UIr3 (Pm-3m), (111) surface, 6.9 Å film by HSEsol → density of electronic states g(E) within roughly 0.2 eV on either side of the Fermi level 0.663 states/eV per atom
trigonal RhNi3Se8 (#164), sheet, 2-layer stack by HSE06+D3(BJ) → calculated energy gap 0.00 eV